DFT results

According to DFT-PBEsol, a (010)-oriented surface of TiMoCo (space group No. 46) (thickness t = 11.7 Å) has a vacuum work function of 3.8 eV.
According to DFT-PBE, SiGe5N8 (space group R-3m) has a m_h* (harmonic average over directions) of 0.781 mₑ, a highest zone-center phonon frequency of the computed cell of 822.0 cm-1 and an energy of mixing ΔE_mix (reference states: Si₃N₄ and Ge₃N₄, both in space group Fd3̄m) of 2.157 meV per atom.
According to DFT-PBE, a neutral interstitial Li atom (Liᵢ) in TiO₂-II (24-site supercell) has a net spin magnetization integrated over the cell of 0.975 μB and a largest single-site spin moment (m_max) of 0.166 μB.
At the PBEsol0 level, K5RbS6 (space group Amm2) shows a theoretical widest gap in the density of states around E_F of 3.310 eV and a theoretical electronic gap between occupied and empty levels of 3.310 eV.
At the DFT-PBEsol level, Cs₂SnBr₃Cl₃ (space group No. 42) shows a mean nearest-neighbor distance d_NN(Br) of 2.612 angstrom.
At the DFT-PBE level, a (112̄0)-oriented surface of ordered Sn₀.₂₅Ge₀.₇₅ (space group No. 156) (8.4-Å-thick slab passivated with hydrogen) shows a film thickness t between the outermost non-hydrogen atom centers of 6.494 angstrom and a smallest separation between two non-hydrogen atoms of 2.484 angstrom.
According to r²SCAN+rVV10, a (110)-oriented surface of Ru₂PtNi₂Al₅ (space group No. 123) (thickness t = 4.3 Å) has a vacuum work function of 4.9 eV.
At the PET-MAD-S 1.6 (machine-learned potential) level, ZnCd₃Se₂STe (space group No. 6) shows a modulus of rigidity (Hill average) of 18.07 GPa, a Young's modulus (Voigt–Reuss–Hill average) of 48.29 GPa, a highest zone-center phonon frequency of the computed cell of 285.0 cm-1, an energy of mixing ΔE_mix (reference states: Cd₄Se₂STe and Zn₄Se₂STe, both in space group Pmm2) of 6.135 meV per atom, a ν_VRH of 0.336 and a longitudinal sound velocity v_l (polycrystalline) of 3.683 km s⁻¹.
According to DFT-PBEsol, a neutral Sn vacancy in CdSnO3 (space group C2/m) (30-atom cell) has an average displacement of first-nearest-neighbor atoms away from the defect site of 0.071 angstrom and a max. displacement of host atoms of 0.578 angstrom.
According to rSCAN, Mg at the Sc position (Mg_Sc) in C15 ScAl₂ (1 in every 8 substituted) has an electronic DOS in a window of about ±0.4 eV centered on the Fermi energy of 0.467 states/eV per atom.
According to DFT (LDA), GeSi₂O₆ (space group No. 5) has an a-axis lattice constant of 8.521 angstrom, a cell parameter along the b axis of 4.849 angstrom and a c lattice constant of 5.448 angstrom.
According to Stillinger-Weber (force field), Cd₃TeSSe (space group No. 8) has a bulk modulus of 51 GPa.